1. the reaction C2H5* → CH3CH* + H* on Ru(10-11): optB88-vdW//rev-vdW-DF2 (remark: the same calculation in rev-vdW-DF2 missed its lab check) reaction barrier measured from the adsorbed reactant 0.32 eV
2. Ti(NH$_2$)I$_4$*-to-Ti(HI)(NH)I$_3$* step over the N/Ti-terminated TiN(100) facet: optB88-vdW//rev-vdW-DF2 (remark: the same calculation in rev-vdW-DF2 missed its lab check; further bonds break past the saddle) reaction barrier measured from the adsorbed reactant 1.22 eV
3. the reaction Rh(CH2CHCH2)* → Rh* + CH2CHCH2* on Rh(111) precovered with 11.9 O per nm², 1.01 nm² cell: RPBE//rev-vdW-DF2 (remark: the layer rearranges into a higher form than its reference, and a lower one may exist; the barrier may be too high, as the path starts above the reactants' lowest state) reaction barrier measured from the adsorbed reactant 2.29 eV, E$_a$ of the reverse step, with the products adsorbed apart as the reference 1.08 eV
4. reaction Mo(CH2CHCH2)Cp(CO)* → Mo(CH2CHCH2)(CO)* + (Cp)* on Mo(111): optB88-vdW//rev-vdW-DF2 (remark: the same calculation in rev-vdW-DF2 missed its lab check; DFT didn't follow the whole path) reaction barrier measured from the adsorbed reactant 0.46 eV
5. reaction C2* → 2 C* on Si-terminated PtSi(011) (axes b < a < c): r2SCAN+rVV10//rev-vdW-DF2 (remark: the same calculation in rev-vdW-DF2 missed its lab check; the surface itself rearranges) reaction barrier measured from the adsorbed reactant 2.83 eV
6. the reaction CH3N(CH)CH2* → CH3N(CH)CH* + H* on Ir(111): optB88-vdW//rev-vdW-DF2 (remark: the same calculation in rev-vdW-DF2 missed its lab check) reaction barrier measured from the adsorbed reactant 0.57 eV
7. the reaction CH3Cl* → CH3* + Cl* on Ni(111): optB88-vdW//rev-vdW-DF2 (remark: the same calculation in rev-vdW-DF2 missed its lab check) reaction barrier measured from the adsorbed reactant 0.57 eV, energy of the activated complex relative to the reactant in the gas phase 0.05 eV
8. the reaction CH3N(CH2)CH3* → CH3N(CH2)CH2* + H* on Al/Rh-terminated RhAl(110): optB88-vdW//rev-vdW-DF2 (remark: the same calculation in rev-vdW-DF2 missed its lab check) reaction barrier measured from the adsorbed reactant 0.87 eV
9. elementary step *CHNH$_2$ → *CNH$_2$ + *H on the Ni/Si-terminated (010) facet of NiSi in the cell setting with b < a < c: RPBE//rev-vdW-DF2 reaction barrier measured from the adsorbed reactant 1.14 eV
10. Cl atom transfer from adsorbed SiCl$_3$I to the Si-terminated (112) surface of tetragonal MoSi$_2$, leaving SiCl$_2$I*: r2SCAN+rVV10//rev-vdW-DF2 (remark: the same calculation in rev-vdW-DF2 missed its lab check) reaction barrier measured from the adsorbed reactant 0.89 eV, energy of the activated complex relative to the reactant in the gas phase 0.36 eV
11. reaction Zn(iPr-amd)* → Zn* + iPr-amd* on Cu(111), iPr-amd: N,N'-diisopropylacetamidinate: optB88-vdW//rev-vdW-DF2 (remark: the same calculation in rev-vdW-DF2 missed its lab check; the saddle has no imaginary mode on a rigid slab) reaction barrier measured from the adsorbed reactant 0.49 eV
12. surface step RhF* -> Rh* + F* on MnP-type RhSi (011), Si-terminated, in the b < a < c axis setting: r2SCAN+rVV10//rev-vdW-DF2 (remark: the same calculation in rev-vdW-DF2 missed its lab check; a bond is so stretched that an adsorbate may be little more than its pieces) reaction barrier measured from the adsorbed reactant 0.28 eV
13. fragmentation CHCHC(a) → CHC(a) + CH(a) on (210)-oriented TiSi with silicon termination (axis convention b < c < a): r2SCAN+rVV10//rev-vdW-DF2 (remark: the same calculation in rev-vdW-DF2 missed its lab check) reaction barrier measured from the adsorbed reactant 1.43 eV
14. the reaction AlH3(N(CH3)3)* → AlH3* + N(CH3)3* on Al-terminated θ-CuAl2(001) precovered with 21.9 Cu per nm², 1.46 nm² cell: r2SCAN+rVV10//rev-vdW-DF2 (remark: the same calculation in rev-vdW-DF2 missed its lab check on clean surfaces' barriers; the surface itself rearranges; the layer rearranges into a lower form than its reference; an adsorbed state may be short-lived; it may split as it lands; the layer has a lower arrangement that the search missed; the barrier may be far too high, as the path may not begin at the reactant's lowest pose; counts from the reactant's rearranged layer; the top may be too high, as its layer is in a higher form than the reactant's; the layer is metastable) reaction barrier measured from the adsorbed reactant 0.80 eV
15. SiH$_2$Br(ads) → SiH$_2$(ads) + Br(ads) on Si-terminated Mo$_3$Si(110): r2SCAN+rVV10//rev-vdW-DF2 (remark: the same calculation in rev-vdW-DF2 missed its lab check) reaction barrier measured from the adsorbed reactant 0.03 eV
16. reaction Al(N(CH$_3$)$_2$)* → Al* + N(CH$_3$)$_2$* on Al/Co-terminated CoAl(110): RPBE//rev-vdW-DF2 reaction barrier measured from the adsorbed reactant 1.79 eV
17. CHNH$_2$(ads) → CHNH(ads) + H(ads) on Si-terminated CoSi$_2$(111): r2SCAN+rVV10//rev-vdW-DF2 (remark: the same calculation in rev-vdW-DF2 missed its lab check) reaction barrier measured from the adsorbed reactant 1.04 eV
18. SiH$_2$F$_2$* → SiH$_2$F* + F* step on the Si-terminated IrSi(011) slab (axes b < a < c): RPBE//rev-vdW-DF2 (remark: the path may rise further; only an estimate, as no saddle converged; the reactant is unbound in this method, so this means little) reaction barrier measured from the adsorbed reactant 0.80 eV
19. TaNBr$_3$_ad → TaBr$_3$_ad + N_ad on TaN(10$\bar{1}$1) (ε phase, N termination): optB88-vdW//rev-vdW-DF2 (remark: the same calculation in rev-vdW-DF2 missed its lab check; the saddle has no imaginary mode on a rigid slab; the barrier may be too low, as DFT didn't follow the whole path) reaction barrier measured from the adsorbed reactant 1.71 eV
20. SiClF$_2$(ads) → SiF$_2$(ads) + Cl(ads) on Si-terminated TaSi$_2$(10$\bar{1}$2): r2SCAN+rVV10//rev-vdW-DF2 (remark: the same calculation in rev-vdW-DF2 missed its lab check) reaction barrier measured from the adsorbed reactant 0.29 eV
21. CH$_3$CHCH$_2$_ad → CH$_3$CHCH_ad + H_ad on TiSi$_2$(021) (C49 phase, Si termination, axes b > c > a): optB88-vdW//rev-vdW-DF2 (remark: the same calculation in rev-vdW-DF2 missed its lab check; the barrier may be too low, as DFT didn't follow the whole path) reaction barrier measured from the adsorbed reactant 0.90 eV, energy of the activated complex relative to the reactant in the gas phase -0.19 eV
22. Cl atom transfer from adsorbed SiHCl to the Si-terminated (112) surface of tetragonal WSi$_2$, leaving SiH*: r2SCAN+rVV10//rev-vdW-DF2 (remark: the same calculation in rev-vdW-DF2 missed its lab check) reaction barrier measured from the adsorbed reactant 0.30 eV
23. reaction Mo((CH3)3CN)2(NH)* → Mo((CH3)3CN)2N* + H* on Mo/N-terminated β-Mo2N(001): rev-vdW-DF2 (remark: this method missed its lab check; the program warned about an electronic state) reaction barrier measured from the adsorbed reactant 1.15 eV
24. CH$_3$N(CH$_2$)CH$_3$(ads) → CH$_3$N(CH$_2$)CH$_2$(ads) + H(ads) on Al-terminated RuAl(100): r2SCAN+rVV10//rev-vdW-DF2 (remark: the same calculation in rev-vdW-DF2 missed its lab check) reaction barrier measured from the adsorbed reactant 1.40 eV
25. dissociation step *CHOH → *CH + *OH on the (111) facet of Al$_3$Sc terminated by both Al and Sc: optB88-vdW//rev-vdW-DF2 (remark: the same calculation in rev-vdW-DF2 missed its lab check) reaction barrier measured from the adsorbed reactant 0.32 eV